Simulation summary

Task: estimate the GGA-PBEsol result for Fe5Co7Pt2 (space group C2/m) (remark: doubtful: it relaxed to a cell whose proportions differ from the given one's by over 8%).
Answer: density of states within about 0.4 eV of the Fermi level 0.860 states/eV per atom, spin polarisation near the Fermi level -47.20 % and largest spin moment on one atom 2.755 μB

Q: What does DD-r2SCANH give for the hafnium zirconium titanium sulfide HfZrTiS6 (space group P3m1, no. 156)?
A: The computed widest gap near the Fermi level is 1.183 eV and the computed gap between filled and empty levels is 1.183 eV.

Task: estimate the HSE result for the (100) facet of AgSn2Bi intermetallic (space group P2_1/m, no. 11) (7.9 Å film).
Answer: work function 4.0 eV

Q: What does MACE-MPA-0 (machine-learned potential) give for As3Ba2Ge2P (space group C2, no. 5)?
A: The transverse speed of sound in a polycrystal is 1.691 km/s and the elastic Debye temperature is 185.6 K.

Q: What does r2SCAN+SOC give for the (110) facet of Sc3VRu4 intermetallic (space group P4/mmm, no. 123) (8.8 Å film)?
A: The work function is 4.2 eV.

Q: What does HSE give for the (10-11) surface of Au6AgSn8 (space group R-3) (13.1 Å film)?
A: The computed band gap is 0.0 eV.

Task: estimate the MACE-MPA-0 (machine-learned potential) result for an orthorhombic BeN2Si(100) slab (space group Pna2_1, no. 33) (12.4 Å film).
Answer: surface energy 2.5 J/m²

Task: estimate the r2SCAN+SOC result for LaPdGa (space group P31m).
Answer: density of states within about 0.4 eV of the Fermi level 0.585 states/eV per atom